Calculated properties

ordered Si0.5Ge0.5 [No. 156] by DFT (PBE) => calculated direct gap Eg,dir 0.698 eV
SnZnS2 [No. 187], 0.5 GPa by DFT-LDA => calculated direct gap Eg,dir 0.396 eV
SnHfO4 [No. 65], -2.4% uniaxial strain parallel to [001] by HSE06@PBE => calculated direct gap Eg,dir 4.285 eV
ordered Mg0.5Cd0.5Se [No. 186] by DFT (PBE) => calculated direct gap Eg,dir 1.289 eV
HgZnS2 [Cm], -3% uniaxial strain along [010] by DFT-LDA => calculated direct gap Eg,dir 0.484 eV
GaScSi2O7 [No. 5], 15 GPa by DFT (PBEsol) => calculated direct gap Eg,dir 4.601 eV
In2GeSiO7 [No. 8], under biaxial strain of +1% in the (010) plane by HSE06@PBE => calculated direct gap Eg,dir 4.223 eV
GeTiO4 [No. 115] by r2SCAN meta-GGA => calculated direct gap Eg,dir 2.610 eV
zinc blende CdS [No. 216], +2% uniaxial strain parallel to [001] by HSE06@PBE => calculated direct gap Eg,dir 1.987 eV; vs experimental value: unstrained CdS (sphalerite, F-43m): band gap = 2.42 eV (298 K)
CuAu-ordered Ga2AsSb [P-4m2], -2.4% biaxial strain in the (001) plane by PBE0 => calculated direct gap Eg,dir 1.202 eV; vs experimental value: unstrained GaAs0.5Sb0.5 (alloy, F-43m): band gap = 0.81 eV
ordered ZnSe0.5Te0.5 [No. 156] by DFT (PBEsol) => calculated direct gap Eg,dir 0.498 eV; vs experimental value: ZnSe0.5Te0.5 (alloy, F-43m): band gap = 2.12 eV
O1-NiO2, under biaxial strain of +1% in the (0001) plane by PBE0 => calculated direct gap Eg,dir 3.031 eV
TiWO5 [I4mm], at 3 GPa by HSE06 hybrid DFT => calculated direct gap Eg,dir 2.058 eV
CdCaF4 [No. 123], under biaxial strain of -1.6% in the (100) plane by GW (G₀W₀@PBEsol) => calculated direct gap Eg,dir 7.229 eV
MgCdSn2O6 [R3], +1% biaxial strain in the (0001) plane by HSE06@PBE => calculated direct gap Eg,dir 3.331 eV
HgP2 [No. 14] by HSE06 hybrid DFT => calculated direct gap Eg,dir 0.910 eV